A (010) slab of orthorhombic K2CsCl3 (Immm, No. 71) (13.1 Å film) was studied in HSE12, where its IP equals 7.17 eV. A (11-20) slab of trigonal Y2CN2O2 (P-3m1, No. 164) (3.7 Å film) was studied in DFT (r2SCAN), where its IP equals 5.39 eV. Within HSE06+D3, a 2D sheet of monoclinic Sn3HfS5Se3 (Pm, No. 6) (1 layer) is found to have an IP of 6.61 eV. The (010) surface of SrAuSbSe3 (P21/m) (8.0 Å film) was studied in DFT (r2SCAN), where its IP equals 5.11 eV. Within DFT (LDA), a (010) slab of orthorhombic In3As2Sb (Cmc21, No. 36) (11.4 Å film) is found to have an IP of 4.97 eV. Within r2SCAN+rVV10, a (110) slab of tetragonal PdSrTe (I41md, No. 109) (4.7 Å film) is found to have an IP of 3.88 eV. A (010) slab of monoclinic AgRb2Cl7 (C2/m, No. 12) (10.3 Å film) was studied in DFT (r2SCAN), where its IP equals 7.17 eV. A 2D sheet of monoclinic Hf2Se3Te (Pm, No. 6) (2 layers) was studied in rVV10, where its IP equals 5.08 eV. Within hybrid DFT (HSE06), the (010) surface of Ba2GaSnAs (P21/m) (9.2 Å film) is found to have an IP of 3.32 eV. A (010) slab of orthorhombic ZnMgS2 (Pmc21, No. 26) (13.5 Å film) was studied in hybrid DFT (HSE06), where its IP equals 6.75 eV. Within rMS-RPBEl, a (100) slab of tetragonal MoKPO5Cl (P4/nmm, No. 129) (6.4 Å film) is found to have an IP of 4.87 eV. A (100) slab of monoclinic Ge4Si (C2/m, No. 12) (17.2 Å film, hydrogen-capped) was studied in rev-vdW-DF2, where its IP equals 4.58 eV. A 2D sheet of monoclinic CuTeSeCl (P21/c, No. 14) (1 layer) was studied in r2SCAN+D3(BJ), where its IP equals 5.40 eV. A (010) slab of orthorhombic HgCd2O3 (Imm2, No. 44) (5.4 Å film) was studied in DFT-PBEsol, where its IP equals 5.60 eV. A (100) slab of triclinic KHSe3 (P-1, No. 2) (12.6 Å film) was studied in hybrid DFT (HSE06), where its IP equals 5.26 eV. A (100) slab of tetragonal CaCs2I4 (I4/mmm, No. 139) (15.1 Å film) was studied in DFT (r2SCAN), where its IP equals 5.67 eV. Within hybrid DFT (HSE06), the (100) surface of KSr2RuO5 (Immm) (7.7 Å film) (remark: not the ground state) is found to have an IP of 4.09 eV. A 2D sheet of monoclinic Pt4HfS4Se6 (C2/m, No. 12) (2 layers) was studied in optB88-vdW, where its IP equals 5.50 eV. Within DFT (r2SCAN), a Bi dopant on a Te site (Bi(Te)) in a sheet of WSTe (1 in 12) (remark: doubtful) is found to have an IP of 4.95 eV. Within HISS, a (100) slab of orthorhombic Cd2MgS2Se (Imm2, No. 44) (8.3 Å film) is found to have an IP of 7.08 eV. A (11-20) slab of rhombohedral AuBa2N (R-3m, No. 166) (14.0 Å film) was studied in WC, where its IP equals 2.16 eV. Within vdW-DF3-opt1, a 2D sheet of lizardite (Mg3H4Si2O9) (P31m, No. 157) (1 layer) (remark: doubtful) is found to have an IP of 4.59 eV. A 2D sheet of monoclinic YClBr2 (C2/m, No. 12) (1 layer) was studied in HISS, where its IP equals 8.94 eV. Within HISS, a (11-20) slab of rhombohedral Al2Ga3P4Sb (R3m, No. 160) (3.9 Å film) is found to have an IP of 6.25 eV. Within HLE17, a (100) slab of orthorhombic Hg3SSe2 (Cmc21, No. 36) (12.8 Å film) is found to have an IP of 6.96 eV. A 2D sheet of Pt2Sn2TiSe10 was studied in optB88-vdW, where its IP equals 5.77 eV. The (010) surface of Sc2S3 (Fddd) (7.7 Å film) was studied in DFT-PBEsol, where its IP equals 5.49 eV. Within DFT-PBEsol, a (010) slab of monoclinic TlMgCsTe2 (C2/m, No. 12) (4.7 Å film) is found to have an IP of 3.98 eV. A (11-20) slab of trigonal Zn4SSe3 (P3m1, No. 156) (3.9 Å film) was studied in DFT-PBEsol, where its IP equals 6.07 eV. A (010) slab of monoclinic AlGaBAs3 (Cm, No. 8) (5.6 Å film) was studied in hybrid DFT (HSE06), where its IP equals 5.56 eV. Within hybrid DFT (HSE06), a (110) slab of cubic AuBa2P (Fm-3m, No. 225) (13.8 Å film) is found to have an IP of 3.13 eV. Within r2SCAN+SOC, a (11-20) slab of rhombohedral cesium hexafluoroaurate (R-3, No. 148) (4.0 Å film) is found to have an IP of 8.82 eV.